{"compound": "Ba3OS2", "space_group": "C2/c", "method": "r2SCAN+rVV10 shifted to the HSE06 gap", "refractive index in the long-wavelength limit": 2.04, "electronic dielectric constant": 4.17, "refractive index n (λ = 589 nm)": 2.12, "long-wavelength birefringence": 0.021, "optical anisotropy Δn (589 nm)": 0.022, "reciprocal dispersive power": 18}
{"compound": "fluorobenzoic acid (C7H5FO2)", "space_group": "P21/c, #14", "method": "r2SCAN+rVV10 shifted to the HSE06 gap", "refractive index in the long-wavelength limit": 1.74, "electronic dielectric constant": 3.04, "refractive index n (λ = 589 nm)": 1.79, "long-wavelength birefringence": 0.311, "optical anisotropy Δn (589 nm)": 0.349, "reciprocal dispersive power": 20}